compound & symmetry & functional & Vzz(Br) [×10²¹ V/m²] & Br quadrupolar asymmetry parameter ηQ & magnitude of the Br quadrupole coupling constant [MHz] & highest zero-field quadrupole resonance frequency of the Br nuclei [MHz] & Vzz(Cl) [×10²¹ V/m²] & Cl quadrupolar asymmetry parameter ηQ \\
\hline
Rb2WBr2Cl4 & I4/mmm & r2SCAN+U+rVV10 & 26.5 & 0.00 & 198 & 99.0 & 11.2 & 0.48 \\